Computed values

With HSE12s, we obtain for a neutral Ga-on-Ni antisite in TiNi2Ga [P4/mmm] (32-atom cell) an electronic DOS in a window of about ±0.4 eV centered on the Fermi energy of 0.381 states/eV per atom.
With r²SCAN+SOC, we obtain for a neutral V(Sc) center (3-fold site) in hexagonal Sc3C2Sb [P63/mmc] (36-atom cell) an electronic DOS in a window of about ±0.4 eV centered on the Fermi energy of 0.522 states/eV per atom.
Calculations on orthorhombic Ag2FeSnS4 [Pmn21] with PBEsol (remark: not the ground state) yield an electronic DOS in a window of about ±0.4 eV centered on the Fermi energy of 0.346 states/eV per atom, a spin polarization near the Fermi level of -73.29 % and a largest local spin magnetic moment μ_spin of 3.120 Bohr magnetons.
Calculations on tetragonal FePtCu2 [I-4m2] with r2SCAN yield an electronic DOS in a window of about ±0.4 eV centered on the Fermi energy of 0.558 states/eV per atom, a spin polarization near the Fermi level of -55.75 % and a largest local spin magnetic moment μ_spin of 3.341 Bohr magnetons.